tantalum pentoxide (Ta$_{2}$O$_{5}$) (space group No. 12) by r²SCAN+rVV10 -> average surface energy γ$_{avg}$ of the Wulff particle 1.03 J/m², percentage of total facet area from the dominant form in the equilibrium morphology 27 %, particle flatness (Wulff model) 1.04, elongation of the equilibrium crystal habit 1.41, sphericity of the equilibrium crystal shape 0.90, E$_{form}$ (5 nm NP) -2.980 eV atom⁻¹
YSF (space group P213) by r2SCAN -> average surface energy γ$_{avg}$ of the Wulff particle 0.78 J/m², particle flatness (Wulff model) 1, elongation of the equilibrium crystal habit 1, sphericity of the equilibrium crystal shape 0.93, E$_{form}$ (5 nm NP) -3.207 eV atom⁻¹
monoclinic SrBiO$_{3}$ by PBEsol -> average surface energy γ$_{avg}$ of the Wulff particle 0.71 J/m², percentage of total facet area from the dominant form in the equilibrium morphology 27 %, particle flatness (Wulff model) 1.02, elongation of the equilibrium crystal habit 1.02, sphericity of the equilibrium crystal shape 0.95, E$_{form}$ (5 nm NP) -1.818 eV atom⁻¹
SrPtO3 (space group Pbca), face: (2 0 3) by r2SCAN -> average surface energy γ$_{avg}$ of the Wulff particle 0.78 J/m², percentage of total facet area from the dominant form in the equilibrium morphology 48 %, particle flatness (Wulff model) 1.11, elongation of the equilibrium crystal habit 3.23, sphericity of the equilibrium crystal shape 0.78, E$_{form}$ (5 nm NP) -1.604 eV atom⁻¹